DFT results

With GW (G0W0 from PBE), we obtain for tetragonal zirconium dioxide a theoretical band gap of 5.54 eV. Experimentally, ZrO2 (P42/nmc) has a band gap of 5.8 eV (tetragonal).